DFT results

When monoclinic C5NCl5 (Pc) is calculated with r²SCAN+rVV10, the hole mass (at 18° from the normal to the ab plane) is 3.7 m_e, the hole mass (at 18° from a) is 13 m_e and the hole mass (along b) is 13 m_e.
When hexagonal YNi2Ge (P6_3/mmc) is calculated with r2SCAN, the colour CIELAB (L*) is 73, the colour CIELAB (a*) is 0.00, the colour CIELAB (b*) is 5 and the colour CIELAB (C*) is 5.
When LuFeH5 (Cmcm) is calculated with r2SCAN, the elastic constant (C44) is 40.7 GPa, the elastic constant (C55) is 50.8 GPa and the elastic constant (C66) is 50.1 GPa.
When orthorhombic PrDyS3 (Pnma) is calculated with r2SCAN, the hole mass (along a) is 0.81 m_e, the hole mass (along b) is 0.99 m_e and the hole mass (along c) is 1.2 m_e.
When hexagonal Y3Ni2PdIn3 (P-62m) is calculated with r2SCAN, the interband ε2 (0.5 eV) is 31, the interband ε2 (0.75 eV) is 33, the interband ε2 (1 eV) is 31, the interband ε2 (1.25 eV) is 21, the interband ε2 (1.5 eV) is 16 and the interband ε2 (2 eV) is 17.
When tetragonal Sc5Ge2Sb (I4/mcm) is calculated with r2SCAN, the nearest neighbours (Sc–Ge) is 2.73 Å and the nearest neighbours (Sc–Sb) is 3.07 Å.
When monoclinic Ta3Nb4Mo2 (C2/m) is calculated with r2SCAN, the states at Fermi level with spin-orbit coupling is 1.07 per eV per atom.
We ran r²SCAN+rVV10 shifted to the HSE06 gap on triclinic Cu3O2Cl2 (P-1) and found that its refractive index at long wavelengths is 2.27, its electronic permittivity is 5.17, its refractive index at 589 nm is 2.46, its birefringence at long wavelengths is 0.336, its birefringence at 589 nm is 0.452 and its Abbe number is 7.3.
When tetragonal Zr2Pt3Zn (P4mm) is calculated with r2SCAN, the absorption of a small sphere in water (400 to 700 nm) is 9.3 μm²/μm³ and the absorption of a small sphere in water (700 to 1350 nm) is 5.1 μm²/μm³.
When monoclinic Rb2La2TiS6 (C2/m) is calculated with r²SCAN+rVV10, the hole mass (along b) is 1.2 m_e, the hole mass (along a) is 2.3 m_e and the hole mass (normal to the ab plane) is 14 m_e.
When tetragonal BiFeTaO6 (P4_2nm) is calculated with r²SCAN+U, the sizes of spin moments (with spin-orbit coupling, Fe) is 4.02 μB.
When orthorhombic Mo5B6 (Cmmm) is calculated with r2SCAN, the elastic constant (C11) is 597 GPa, the elastic constant (C12) is 201 GPa, the elastic constant (C13) is 195 GPa, the elastic constant (C22) is 544 GPa, the elastic constant (C23) is 222 GPa and the elastic constant (C33) is 546 GPa.
We ran r2SCAN on SrZnAsO (P-3m1) and found that its hole mass (in the ab plane) is 0.32 m_e.
We ran r2SCAN on monoclinic CrP4 (C2/c) and found that its electrons per atom (filled shells, Cr 3d) is 5.3, its band centre from the Fermi level (filled shells, Cr 3d) is -2.46 eV, its electrons per atom (filled shells, P 3p) is 3.4 and its band centre from the Fermi level (filled shells, P 3p) is -4.98 eV.
When tetragonal MnRh4AuGa2 (P4/mmm) is calculated with r2SCAN, the mean Bader charge (Mn) is 0.89 e, the mean Bader charge (Rh) is -0.44 e, the mean Bader charge (Au) is -0.33 e and the mean Bader charge (Ga) is 0.60 e.
We ran r²SCAN+rVV10 on trigonal CsHgScCl6 (P312) and found that its energy of formation is -1.92 eV/atom.